DFT results

A neutral Pb interstitial (Pb_i) in PbGeSi14 [P-42m, #111] (32-atom host supercell, chemical potentials taken from the elemental phases) was studied in RPBE (remark: doubtful: it includes the strain energy of another functional's geometry), where its formation energy equals 4.3 eV.

Within r2SCAN+SOC, a neutral In-on-Sb antisite (next to 4 In) in In2GaSb3 [P3m1] (24-atom cell, from the pure elements) (remark: doubtful: it includes the strain energy of another functional's geometry) is found to have a formation energy of 1.4 eV.

Within PBEsol, a neutral missing Al atom (v_Al) in α-NaAlO2 (+1.2% biaxial epitaxial strain on (0001) (ordered-phase indexing), 28-atom simulation cell, elemental phases as reference) (remark: doubtful: it includes the strain energy of another functional's geometry) is found to have a formation energy of 11.8 eV.

Within LDA, a neutral missing P atom (v_P) (next to 3 Al and 1 Ga) in ordered Al0.5Ga1.5NP [P3m1, #156] (referenced to the elemental phases, 32 atoms per supercell, biaxial ε∥ = +2.4% in (0001)) (remark: doubtful: it includes the strain energy of another functional's geometry) is found to have a formation energy of 2.8 eV.

A neutral Ge-on-Se antisite (Ge_Se) (site 1 of 3) in La3CuGeSe7 [P63, #173] (24-atom host supercell, chemical potentials taken from the elemental phases) was studied in PBE, where its formation energy equals 3.0 eV.

A neutral Mn interstitial (Mn_i) in Mn2Co21B6 [Fm-3m, #225] (29-atom host supercell, chemical potentials taken from the elemental phases) was studied in PBEsol (remark: doubtful), where its formation energy equals 1.1 eV.

Within PBE, a neutral In-on-Sb antisite (In_Sb) (site 1 of 6) in InGaAl4Sb6 [P3m1, #156] (36-atom host supercell, chemical potentials taken from the elemental phases) (remark: doubtful) is found to have a formation energy of 1.9 eV.

Within PBE, a neutral Ni-on-B antisite (Ni_B) in LaNi2B2C [I4/mmm, #139] (30-atom host supercell, chemical potentials taken from the elemental phases) (remark: doubtful: it includes the strain energy of another functional's geometry) is found to have a formation energy of 2.1 eV.